According to r2SCAN+rVV10, CdOI2 [P-1] (spin-unpolarized) has a cell volume per atom of 31 Å3/atom.